Computed values

BaInF5 [P2_12_12_1, orthorhombic]; r2SCAN; mean surface energy of the equilibrium shape 0.396 J/m²; share of the equilibrium shape on its main form of face 58 %; flatness of the equilibrium shape 1.23; elongation of the equilibrium shape 1.24; sphericity of the equilibrium shape 0.84; formation energy of a 5 nm particle -3.366 eV per atom
brannerite-type MnV2O6 [C2/m]; r2SCAN; mean surface energy of the equilibrium shape 0.669 J/m²; share of the equilibrium shape on its main form of face 30 %; flatness of the equilibrium shape 1.27; elongation of the equilibrium shape 1.05; formation energy of a 5 nm particle -2.397 eV per atom
La3Ni4Si4 [Immm]; r2SCAN; mean surface energy of the equilibrium shape 1.18 J/m²; share of the equilibrium shape on its main form of face 61 %; flatness of the equilibrium shape 1.07; elongation of the equilibrium shape 1.01; sphericity of the equilibrium shape 0.92; formation energy of a 5 nm particle -0.580 eV per atom
LaSnBi [P4/nmm]; r2SCAN+rVV10; mean surface energy of the equilibrium shape 0.65 J/m²; flatness of the equilibrium shape 1.09; elongation of the equilibrium shape 1; formation energy of a 5 nm particle -0.576 eV per atom